Calculated properties

the third transition state in the aqueous cleavage of the Si-Si bond of SiH2(OH)-SiH2CH3 (a cluster model of carbon-doped silicon) by F⁻ (3 further explicit waters, etchant at 1 mol/L, associative path; at this point: 2 H transfers) was studied in ωB97M-V/SMD//B3LYP-D4, where its intrinsic atomic orbital charge on the central Si equals 1.44 e and its intrinsic atomic orbital charge on the leaving Si equals 0.16 e. the second intermediate in the aqueous oxidation of the Si-Sn bond of SiH2(OH)-SnH3 (a cluster model of SiGeSn) by HO2⁻ (3 further explicit waters, etchant at 1 mol/L, multistep oxidation; at this point: with the bond broken and a new group on the center) was studied in ωB97M-V/SMD//B3LYP-D4, where its intrinsic atomic orbital charge on the central Si equals 1.37 e and its intrinsic atomic orbital charge on the leaving Sn equals -0.15 e. the second intermediate in the aqueous cleavage of the Si-Si bond of SiH2(OH)-SiH2PH2 (a cluster model of phosphorus-doped silicon) by F⁻ (3 further explicit waters, etchant at 1 mol/L, associative path; at this point: with the bond broken and a new group on the center) was studied in ωB97M-V/SMD//B3LYP-D4, where its intrinsic atomic orbital charge on the central Si equals 1.42 e, its intrinsic atomic orbital charge on the leaving Si equals -0.15 e and its Si-F Wiberg bond order (new bond) equals 0.58. Within ωB97M-V/SMD//B3LYP-D4, the third transition state in the aqueous cleavage of the Si-Ge bond of Si(OSiH3)2(GeH3)-GeH3 (a cluster model of SiGe under its native oxide) by HF (3 further explicit waters, etchant at 1 mol/L, associative path; at this point: H transfer) is found to have an intrinsic atomic orbital charge on the central Si of 1.60 e and an intrinsic atomic orbital charge on the leaving Ge of -0.22 e. the third transition state in the aqueous cleavage of the Si-P bond of SiH2(OH)-PH2 (a cluster model of phosphorus-doped silicon) by OH⁻ (3 further explicit waters, etchant at 1 mol/L, associative path; at this point: H transfer) was studied in ωB97M-V/SMD//B3LYP-D4, where its intrinsic atomic orbital charge on the central Si equals 1.35 e and its intrinsic atomic orbital charge on the leaving P equals -0.47 e. the third transition state in the aqueous cleavage of the Si-Ge bond of SiH(GeH3)F-GeH3 (a cluster model of SiGe) by HF2⁻ (3 further explicit waters, etchant at 1 mol/L, associative path; at this point: Si-F forms and H transfer) was studied in ωB97M-V/SMD//B3LYP-D4, where its intrinsic atomic orbital charge on the central Si equals 1.34 e, its intrinsic atomic orbital charge on the leaving Ge equals -0.38 e and its Si-F Wiberg bond order (forming bond) equals 0.14. the second transition state in the aqueous cleavage of the Si-Si bond of Si(OH)-Si across the dimer of a nine-atom cage cut from Si(100) and capped with H (a cluster model of silicon) by OH⁻ (3 further explicit waters, etchant at 1 mol/L, direct path with no adduct; at this point: H transfer) was studied in ωB97M-V/SMD//B3LYP-D4, where its intrinsic atomic orbital charge on the central Si equals 1.10 e and its intrinsic atomic orbital charge on the leaving Si equals -0.19 e. Within ωB97M-V/SMD//B3LYP-D4, the second transition state in the aqueous cleavage of the Si-Si bond of SiH2(OH)-SiH(SiH3)2 (a cluster model of silicon) by water (3 further explicit waters, in pure water, direct path with no adduct; at this point: H transfer) is found to have an intrinsic atomic orbital charge on the central Si of 1.38 e and an intrinsic atomic orbital charge on the leaving Si of -0.29 e. Within ωB97M-V/SMD//B3LYP-D4, the third transition state in the aqueous cleavage of the Si-Si bond of SiH2(OH)-SiH2OH (a cluster model of silicon) by F⁻ (3 further explicit waters, etchant at 1 mol/L, associative path; at this point: H transfer) is found to have an intrinsic atomic orbital charge on the central Si of 1.41 e and an intrinsic atomic orbital charge on the leaving Si of 0.37 e. the second intermediate in the aqueous cleavage of the Si-Sb bond of SiH2(OH)-SbH2 (a cluster model of antimony-doped silicon) by HF (3 further explicit waters, etchant at 1 mol/L, associative path; at this point: with the bond broken and a new group on the center) was studied in ωB97M-V/SMD//B3LYP-D4, where its intrinsic atomic orbital charge on the central Si equals 1.44 e, its intrinsic atomic orbital charge on the leaving Sb equals -0.50 e and its Si-F Wiberg bond order (new bond) equals 0.59.